[HSE06@PBE] Sn₃Se₄S₂, two-dimensional crystal: IP = 6.65 eV
[DFT (PBE)] Mn₃GeC₂ (space group P6₃/mmc, No. 194): enthalpy of formation = 0.03 eV atom⁻¹
[DFT (PBEsol)] ordered MgGe₀.₅Si₀.₅N₂ (space group P2₁, No. 4), (010)-plane biaxial strain: +0.5%: first-shell Si bond distance (max.) = 1.772 Å, out-of-plane strain ε_⊥ for the (010) orientation = -0.323 %
[DFT (PBEsol)] clausthalite (PbSe): computed minimum vertical band gap = 0.280 eV; vs experiment: smallest direct gap 0.29 eV (rocksalt, 300 K)
[DFT (PBEsol)] Si2As2O (space group Cmc21), -2.25% biaxial strain in the (100) plane: atomic volume = 19.0 Å³ per atom
[DFT-LDA] ordered NbSi₁.₅Ge₀.₅C₂ (space group R3m, No. 160): N(E) within ~0.2 eV of E_F = 0.510 states/eV per atom
[optB88-vdW] ZrMoP (space group P6̄2m, No. 189): DOS at E_F = 0.436 states/eV per atom
[DFT (PBEsol)] HfWO₅ (space group Pm, No. 6), (100)-plane biaxial strain: +4.5% (remark: doubtful): N(E) within ~0.2 eV of E_F = 0.098 states/eV per atom
[DFT (PBE)] ordered Mg₀.₂₅Cd₀.₂₅Zn₀.₅O (space group Cm, No. 8): enthalpy of formation = -1.59 eV atom⁻¹
[TPSS] HgSTe₄ (space group Pmmn, No. 59) (remark: doubtful): N(E) within ~0.4 eV of E_F = 0.510 states/eV per atom
[DFT-LDA] Hf4PtMg (space group C2/m) (remark: doubtful: it includes the strain energy of another functional's geometry): enthalpy of formation = -0.32 eV atom⁻¹
[DFT-LDA] dwornikite (H₂NiSO₅), +2% strain along the [001] axis, no transverse cell relaxation: maximum spin magnetic moment on a single atom = 1.600 μB